* BN (F-43m), interstitial B, in its lowest form at each charge: HSE06 (remark: not checked against measurements) (+/0) CTL above the VBM 3.79 eV, pressure coefficient of ε(+1/0) − E_V 8 meV/GPa, ∂(E_CBM − ε(+1/0))/∂P -5 meV/GPa
* alpha-Al2O3 (R-3c), N on O's site, in its lowest form at each charge: HSE06 (remark: the spin is unsure; not checked against measurements) (+/0) CTL above the VBM 1.27 eV, pressure coefficient of ε(+1/0) − E_V -9 meV/GPa, ∂(E_CBM − ε(+1/0))/∂P 60 meV/GPa
* zinc blende gallium phosphide (F-43m, no. 216), Va(P), in its lowest form at each charge: DD-r2SCAN (remark: not checked against measurements) (3+/+) CTL above the VBM 0.15 eV, pressure coefficient of ε(+3/+1) − E_V -85 meV/GPa, ∂(E_CBM − ε(+3/+1))/∂P 67 meV/GPa
* 4H-silicon carbide, Sc(C), on the 2b site with 4 Si neighbours at a mean 1.88 Å: DD-RSH-CAM (remark: less sure for a partly filled d or f shell; a lower state may be missing; this method missed its lab check) (3+/2+) CTL above the VBM 0.66 eV, (3+/2+) CTL below the CBM 2.68 eV, (2+/+) CTL above the VBM 1.10 eV, (2+/+) CTL below the CBM 2.24 eV
* β-silicon nitride (P63/m, no. 176), N(Si), net spin 0 μB at charge +1 and 1 μB at charge 0: r²SCAN (remark: this method missed its lab check) (+/0) CTL above the VBM 0.43 eV, (+/0) CTL below the CBM 4.56 eV
* CaF2 (Fm-3m), As on F's site: DD-RSH-CAM (remark: a lower state may be missing; an unsure finite-size correction; the carriers may be the host's own; a charge may not be stable; the host's gap may be too wide) (6+/4+) CTL above the VBM 3.02 eV, (6+/4+) CTL below the CBM 10.32 eV
* Sn_O point defect in suspended monolayer SnO: rev-vdW-DF2 (remark: the same atoms are lower as another defect; an unsure charge correction; such values missed their lab check) (2+/+) CTL above the VBM -0.19 eV, (2+/+) CTL below the CBM 3.24 eV, position of the +2/+1 defect transition level relative to E_vac -5.77 eV
* ferroelectric orthorhombic hafnium oxide, C(i): HSE06 (remark: a lower state may be missing; the host's gap may be too narrow; this method missed its lab check) (4+/2+) CTL above the VBM 2.63 eV, (4+/2+) CTL below the CBM 3.44 eV
* B-tantalum pentoxide, Ag(i): r2SCAN with HSE06 band edges + a hydrogenic model with r2SCAN's band mass (remark: a lower state may be missing; less sure for a partly filled d or f shell; the host's gap is unsure) (+/0) CTL above the VBM 4.71 eV, (+/0) CTL below the CBM 0.03 eV
* an extra Mo atom in amorphous GeSe2, mean over cells' lowest sites: r2SCAN+rVV10 on r2SCAN geometries (remark: not checked against measurements; a learned potential made the glass; the guest binds to a flaw of the glass in some cells; charge or spin leaves the guest in some cells; inside a band) (3+/2+) CTL above the VBM -0.61 eV
* diamond cubic silicon (Fd-3m, no. 227), Va(Si)-Bi(Si), net spin 2 μB at charge +1 and 1 μB at charge 0: HSE06 (remark: the spin is unsure; may be a broken-symmetry spin state) (+/0) CTL above the VBM 0.18 eV, (+/0) CTL below the CBM 0.96 eV
* extra Cd atom in FSG dielectric (SiOF) (7% F), mean over cells' lowest sites: PBEsol on r2SCAN geometries (remark: not checked against measurements; the glass is a bond-switching model) (2+/+) CTL above the VBM 1.63 eV, (+/0) CTL above the VBM 2.14 eV
* an extra Rh atom in amorphous SiO2, mean over cells' lowest sites: PBEsol on r2SCAN geometries (remark: not checked against measurements; a learned potential made the glass) (2+/+) CTL above the VBM 1.04 eV, (+/0) CTL above the VBM 2.37 eV, (0/−) CTL above the VBM 3.68 eV
* a vacancy of Sn in free-standing monolayer 1T-SnSe2: dielectric-dependent range-separated hybrid r2SCAN (remark: a charge is only barely stable; such values missed their lab check) (−/2−) CTL above the VBM 2.29 eV, (−/2−) CTL below the CBM 0.08 eV, position of the -1/-2 defect transition level relative to E_vac -4.76 eV
* wurtzite GaN (P63mc), Fe on Ga's site, in its lowest form at each charge: DD-r2SCAN (remark: not checked against measurements) (0/−) CTL above the VBM 3.12 eV, pressure coefficient of ε(0/-1) − E_V 13 meV/GPa, ∂(E_CBM − ε(0/-1))/∂P 25 meV/GPa; vs lab value: GaN (P63mc): defect level below the conduction band = 0.58 eV (for Fe, acceptor, Ga site, electron trap E3, DLTS)
* Bi_Se substitutional impurity in free-standing monolayer SnSe with a puckered honeycomb lattice: r2SCAN+rVV10 + SOC (remark: such values missed their lab check) (+/0) CTL above the VBM 0.22 eV, (+/0) CTL below the CBM 1.08 eV, position of the +1/0 defect transition level relative to E_vac -4.42 eV, (0/−) CTL above the VBM 0.58 eV, (0/−) CTL below the CBM 0.72 eV, position of the 0/-1 defect transition level relative to E_vac -4.07 eV
* diamond-cubic Ge (Fd-3m), Pt on Ge's site, net spin 0 μB at charge 0 and 1 μB at charge -1: DD-r2SCAN (remark: the spin is unsure) (0/−) CTL above the VBM 0.46 eV, (0/−) CTL below the CBM 0.24 eV; vs lab value: Ge (Fd-3m): defect level above the valence band = 0.55 eV (for Pt, acceptor), defect level below the conduction band = 0.12 eV (for Pt, acceptor)
* interstitial O in amorphous Ga2O3, mean over sites: r²SCAN (remark: a learned potential made the glass; not checked against measurements, and a related check on crystals missed) (0/2−) CTL above the VBM 0.99 eV
* H-adatom-decorated Ti_Mo in isolated 1L 2H-MoSe2: rev-vdW-DF2 (remark: depends on the cell's size; the same atoms are lower as another defect; such values missed their lab check) (+/0) CTL above the VBM -0.20 eV, (+/0) CTL below the CBM 1.69 eV, position of the +1/0 defect transition level relative to E_vac -5.73 eV
* H-adatom-decorated Ta_Mo in isolated 1L 2H-MoTe2: HSE06 (remark: the defect holds the carrier little better than the perfect sheet does; the same atoms are lower as another defect; a charge is only barely stable; such values missed their lab check) (0/−) CTL above the VBM 1.55 eV, (0/−) CTL below the CBM 0.02 eV, position of the 0/-1 defect transition level relative to E_vac -3.66 eV
* ordered Hf0.5Zr0.5O2 (P-1, no. 2), C(O), an ordered alloy, on the 2i site with 1 Hf + 2 Zr + 1 O neighbours at a mean 2.20 Å: r2SCAN with HSE06 band edges (remark: the host's gap may be too narrow) (3+/+) CTL above the VBM 2.86 eV, (3+/+) CTL below the CBM 2.52 eV, (−/2−) CTL above the VBM 3.39 eV, (−/2−) CTL below the CBM 1.99 eV
* N_S–V_S complex with the vacancy across the layer in free-standing monolayer 2H-MoS2: r2SCAN+rVV10 (remark: such values missed their lab check) (+/0) CTL above the VBM 0.53 eV, (+/0) CTL below the CBM 1.24 eV, position of the +1/0 defect transition level relative to E_vac -5.63 eV, (0/−) CTL above the VBM 1.45 eV, (0/−) CTL below the CBM 0.32 eV, position of the 0/-1 defect transition level relative to E_vac -4.71 eV
* bixbyite indium oxide, Mn(In), on the 24d site with 6 O neighbours at a mean 2.19 Å: r2SCAN with HSE06 band edges (remark: a lower state may be missing; less sure for a partly filled d or f shell; the host's gap may be too narrow; this method missed its lab check) (+/0) CTL above the VBM 2.15 eV, (+/0) CTL below the CBM 0.46 eV
* zinc blende indium arsenide, Ni(In): HSE06 (remark: spin-orbit coupling matters here, and is left out; may be too deep; less sure for a partly filled d or f shell; this method missed its lab check) (0/−) CTL above the VBM 0.19 eV, (0/−) CTL below the CBM 0.24 eV